{"compound": "amorphous As2Se3", "system": "reaction Se-Se + H2O → Se-OH + H-Se of one molecule with one Se-Se bond, at one 2.37 Å bond picked as typical, with the attacked Se bonded to 1 Se and 1 As, and the leaving Se to 1 Se and 1 As at an angle of 101° to the bond", "method": "transition-state theory on r2SCAN+rVV10", "remark": "not checked against measurements; a learned potential made the glass; no tunnelling or back reaction", "log10 of the prefactor in s⁻¹ (including the zero-point term, 25 °C)": 14.4, "log10 of the rate constant in s⁻¹ (once the molecule is beside the bond, 400 °C)": 0.1, "log10 of the rate per bond in s⁻¹ (in equilibrium with the gas at 1 bar, 400 °C)": -5.3, "log10 of the prefactor in s⁻¹ (including the zero-point term, 400 °C)": 13.0, "log10 of the rate constant in s⁻¹ (once the molecule is beside the bond, 900 °C)": 5.2, "log10 of the rate per bond in s⁻¹ (in equilibrium with the gas at 1 bar, 900 °C)": -0.7}
{"compound": "amorphous Ga2O3", "system": "reaction Ga-O + H2 → Ga-H + H-O of one molecule with one Ga-O bond, at one 1.78 Å bond picked for a low transition state and for a low product, with the attacked Ga bonded to 4 O, and the leaving O to 2 Ga at an angle of 140° to the bond", "method": "transition-state theory on r2SCAN+rVV10", "remark": "not checked against measurements; a learned potential made the glass; reducing the cations instead may be far more favourable; the attacked bond doesn't fully break; no tunnelling or back reaction", "log10 of the prefactor in s⁻¹ (including the zero-point term, 25 °C)": 13.7, "log10 of the prefactor in s⁻¹ (including the zero-point term, 400 °C)": 13.1, "log10 of the prefactor in s⁻¹ (including the zero-point term, 900 °C)": 12.8}
{"compound": "silicon oxycarbide (amorphous, 9 at% C, 0 at% H, model formula Si42C10O64)", "system": "reaction Si-O + CH3OH → Si-OCH3 + H-O of one molecule with one Si-O bond, one representative site, d(Si–O) = 1.66 Å, ∠Si–O–Si = 129°, attacked Si bound to 3 O + 1 C, leaving O to 2 Si", "method": "transition-state theory on r2SCAN+rVV10", "remark": "not checked against measurements; the glass is a bond-switching model; no tunnelling or back reaction", "log10 of the prefactor in s⁻¹ (including the zero-point term, 900 °C)": 11.3}